Simulation summary

Q: What does LAK on r2SCAN geometries give for a Ga atom (bonded to 6 O at 1.92 to 2.23 Å) in InGaZnO₄ (amorphous) (pristine, quenched model 6) (remark: such values missed their lab check; a learned potential made the glass)?
A: The quadrupole coupling C_Q of ⁷¹Ga is 11.9 MHz.